a free-standing (-101) film of 8 cation layers cut from monoclinic (P21/c) Hf0.5Zr0.5O2, Hf and Zr in alternate planes, with 1 HCl taken up on each face per 35 Å² cell
functional: r²SCAN on r²SCAN+rVV10 geometries
remark: not checked against measurements
surface energy (mean of both faces, relative to the crystal and free HCl at 0 K): 0.5 J/m2
formation energy relative to monoclinic P21/c bulk and gas-phase HCl at 0 K: 134.7 meV per cation
energy of adsorption on the initially bare film, per HCl (negative when energetically favoured): -2.263 eV

model SiOCH: methylated a-SiO2, 2.8 Si-CH3 nm⁻², 1.4 OH nm⁻², reaction O-H* + Hf(OiPr)4 → O-Hf(OiPr)3* + iPrOH (Hf(OiPr)4 = tetraisopropoxohafnium), in-plane cell area 1.45 nm²
functional: ωB97M-V//r²SCAN+rVV10
remark: r2SCAN+rVV10 missed its lab check on barriers; one patch of a glass that a learned potential made; the slab may have a lower form
transition-state energy relative to the adsorbed state: 0.32 eV
ETS relative to the separated reactants: -1.25 eV